First-principles data

* PtNi2 [Cmcm]: PBE (remark: doubtful: it includes the strain energy of another functional's geometry) ΔE relative to the I4/mmm configuration -31.73 meV atom⁻¹
* W4SeS7 [Cm], -3% biaxial strain in the (100) plane: r²SCAN+D3(BJ) (remark: doubtful) electron effective mass 0.45 m0